Computed values

DFT (r2SCAN) predicts that the Cu(Ti) defect (12-fold site) in Ti5Te4 [I4/m, no. 87] (substituted fraction x = 1/15) has a substitutional energy of 0.98 eV. DFT-LDA predicts that Si substituting for Ge (8-fold site) in Pd25Ge9 [P-3] (1 in 9) (remark: doubtful: it includes the strain energy of another functional's geometry) has a substitutional energy of -0.74 eV. DFT (PBEsol) predicts that the Pt(Ni) defect (site 2 of 6) in In5Cu2Au2Ni6 [P3m1, no. 156] (substituted fraction x = 1/18) has a substitutional energy of -0.74 eV. hybrid DFT (HSE06) predicts that Hg substituting for Cu in Rb2Cu2TiS4 [P42/mcm] (1 in 8) (remark: doubtful: it includes the strain energy of another functional's geometry) has a substitutional energy of 2.39 eV. r2SCAN+SOC gives the Pb(Pt) defect in Cu3Au-type Pt3Ti (substituted fraction x = 1/24) (remark: doubtful: it includes the strain energy of another functional's geometry) a substitutional energy of 3.51 eV. SCAN predicts that Bi substituting for Mo in WMoS2Te2 [P21/m] (1 in 4) (remark: doubtful: it includes the strain energy of another functional's geometry) has a substitutional energy of 3.83 eV. DFT (PBEsol) predicts that P substituting for S (next to 3 Sn) in WSn3S4Se4 [R3m] (1 in 8) has a substitutional energy of 1.44 eV. r2SCAN+SOC gives Pt substituting for Ir in Y2IrPd3Ga4 [P-4m2] (1 in 4) (remark: doubtful: it includes the strain energy of another functional's geometry) a substitutional energy of -0.51 eV. DFT (r2SCAN) gives the Pt(Al) defect (site 1 of 2) in D022 vanadium trialuminide (substituted fraction x = 1/27) a substitutional energy of -0.07 eV. DFT (r2SCAN) gives the Zn(In) defect (site 2 of 2) in In3Sc9N2 [P-3m1, no. 164] (substituted fraction x = 1/6) a substitutional energy of 0.78 eV. DFT (PBEsol) predicts that the Cd(Zn) defect in Zn2Mg3 [C2/m, no. 12] (substituted fraction x = 1/12) has a substitutional energy of 0.05 eV. DFT (PBEsol) predicts that the Bi(Se) defect (site 3 of 5) in Sn4Pb2SSe5 [P1, no. 1] (substituted fraction x = 1/10) has a substitutional energy of 1.67 eV. hybrid DFT (HSE06) predicts that the P(As) defect (next to 6 Cr and 3 Ti) in CrTiAs [P-62m, no. 189] (substituted fraction x = 1/9) (remark: doubtful: it includes the strain energy of another functional's geometry) has a substitutional energy of -1.49 eV. SOGGA gives the Al(As) defect in PtLaAs [P6_3/mmc, no. 194] (substituted fraction x = 1/12) (remark: doubtful: it includes the strain energy of another functional's geometry) a substitutional energy of 1.36 eV. MACE-MPA-0 (machine-learned potential) gives the Cu(Ni) defect in Al5Ni2La [Immm, no. 71] (substituted fraction x = 1/8) a substitutional energy of 0.78 eV. mBEEF predicts that the Se(Te) defect in MoW3S7Te [P3m1, no. 156] (substituted fraction x = 1/4) (remark: doubtful: it includes the strain energy of another functional's geometry) has a substitutional energy of -0.96 eV. MACE-MPA-0+D3(BJ) (machine-learned potential) gives the Ga(Zn) defect (site 4 of 5) in Zn5Hg2MgS8 [P3m1, no. 156] (substituted fraction x = 1/15) a substitutional energy of 0.31 eV. DFT (PBEsol) gives the Mn(Ti) defect in tialite (aluminium titanate) (substituted fraction x = 1/6) a substitutional energy of 4.58 eV. BEEF-vdW gives the Ga(Au) defect in AuNbZr6 [C2/m, no. 12] (substituted fraction x = 1/4) (remark: doubtful: it includes the strain energy of another functional's geometry) a substitutional energy of -0.34 eV. hybrid DFT (HSE06) predicts that the S(N) defect (site 1 of 2) in TiY5N6 [C2/m, no. 12] (substituted fraction x = 1/18) has a substitutional energy of 0.54 eV. DFT (PBEsol) gives the Cu(Mg) defect in HfSc3Mg2 [P4/mmm, no. 123] (substituted fraction x = 1/8) a substitutional energy of 0.22 eV. hybrid DFT (HSE06) gives the Cd(Tl) defect (site 1 of 2) in Tl3FrI4 [Cmmm, no. 65] (substituted fraction x = 1/12) a substitutional energy of 1.39 eV. DFT (r2SCAN) gives the Ag(V) defect in bcc vanadium metal (substituted fraction x = 1/54) (remark: doubtful) a substitutional energy of 0.43 eV. DFT (PBEsol) predicts that the Mn(Co) defect in CuCoRhIr [P3m1, no. 156] (substituted fraction x = 1/9) has a substitutional energy of -0.32 eV.